Q: What does GGA-PBEsol give for chlorine at the sulfur position (Cl_S) in CuBSSe (Cc) (1 out of 10)?
A: The net μ_spin per cell is 1 Bohr magnetons and the highest spin magnetic moment among all atomic sites is 0.181 Bohr magnetons.

Q: What does r2SCAN+rVV10 give for Se substituting for Ga in Ga2S2Te (I41md) (1 in 12)?
A: The net μ_spin per cell is 1 Bohr magnetons and the highest spin magnetic moment among all atomic sites is 0.255 Bohr magnetons.

Task: estimate the GGA-PBEsol result for silver at the magnesium position (Ag_Mg) in MgHgSi2P4 (I-4) (1 out of 8) (remark: doubtful: the moment doesn't fit the electron count, so bands are partly filled on this k-mesh).
Answer: net μ_spin per cell 0.749 Bohr magnetons and highest spin magnetic moment among all atomic sites 0.083 Bohr magnetons

Q: What does WC give for barium at the potassium position (Ba_K) in Rb3KCu2P2 (Pm) (1 out of 6) (remark: doubtful)?
A: The net μ_spin per cell is 0.240 Bohr magnetons and the highest spin magnetic moment among all atomic sites is 0.038 Bohr magnetons.

Q: What does r²SCAN give for palladium at the nickel position (Pd_Ni) in Rb2Co2NiS4 (Fmmm) (1 out of 4)?
A: The net μ_spin per cell is 8 Bohr magnetons and the highest spin magnetic moment among all atomic sites is 1.023 Bohr magnetons.

Q: What does GGA-PBEsol give for germanium at the nitrogen position (Ge_N) in Al3NP2 (Imm2) (1 out of 9) (remark: doubtful: the moment doesn't fit the electron count, so bands are partly filled on this k-mesh)?
A: The net μ_spin per cell is 0.612 Bohr magnetons and the highest spin magnetic moment among all atomic sites is 0.128 Bohr magnetons.

Q: What does r2SCAN-L give for As substituting for Se in Cd2HgS2Se (Imm2) (1 in 5)?
A: The net μ_spin per cell is 0.998 Bohr magnetons and the highest spin magnetic moment among all atomic sites is 0.186 Bohr magnetons.

Q: What does r2SCAN+rVV10 give for ruthenium at the indium position (Ru_In) in monoclinic InNbO4 (1 out of 4)?
A: The net μ_spin per cell is 1 Bohr magnetons and the highest spin magnetic moment among all atomic sites is 0.709 Bohr magnetons.

Task: estimate the AM05 result for a neutral tellurium monovacancy (V_Te) in LaTeO4F (C2/m) (periodic cell with 28 atoms).
Answer: net μ_spin per cell 2 Bohr magnetons and highest spin magnetic moment among all atomic sites 0.559 Bohr magnetons

Task: estimate the LDA result for a neutral Mo vacancy in Ni2Mo3O8 (P63mc) (26-atom cell).
Answer: net μ_spin per cell 8 Bohr magnetons and highest spin magnetic moment among all atomic sites 1.515 Bohr magnetons

Q: What does WC give for indium at the silicon position (In_Si) in MgZnSiO4 (C2/m) (1 out of 4)?
A: The net μ_spin per cell is 1 Bohr magnetons and the highest spin magnetic moment among all atomic sites is 0.231 Bohr magnetons.

Task: estimate the GGA-PBEsol result for a neutral hydrogen monovacancy (V_H) in SrPtH4 (Immm) (periodic cell with 36 atoms) (remark: doubtful).
Answer: net μ_spin per cell 0.999 Bohr magnetons

Q: What does rVV10 give for Ti substituting for Ta (site 2 of 2) in 4Hb-TaSe2 (P63/mmc) (1 in 12) (remark: doubtful)?
A: The net μ_spin per cell is 1.623 Bohr magnetons and the highest spin magnetic moment among all atomic sites is 0.495 Bohr magnetons.

Q: What does GGA-PBEsol give for indium at the ruthenium position (In_Ru) in RuIrCo (I4mm) (1 out of 9) (remark: doubtful)?
A: The net μ_spin per cell is 9.746 Bohr magnetons.

Q: What does GGA-PBEsol give for nitrogen at the oxygen position (N_O) in CmO2 (Fm-3m) (1 out of 16)?
A: The net μ_spin per cell is 47 Bohr magnetons and the highest spin magnetic moment among all atomic sites is 5.722 Bohr magnetons.

Task: estimate the r2SCAN+rVV10 result for a neutral palladium monovacancy (V_Pd) in SrPdF6 (R-3) (periodic cell with 32 atoms).
Answer: net μ_spin per cell 4 Bohr magnetons and highest spin magnetic moment among all atomic sites 0.655 Bohr magnetons